Computed values

r2SCAN gives AlGeSi8Ti5 (Amm2) a shear modulus of 111 GPa and a Young's modulus of 260 GPa.

r2SCAN predicts that Al2CaO6Si (P2_1/c) has a volume of 11 Å³ per atom.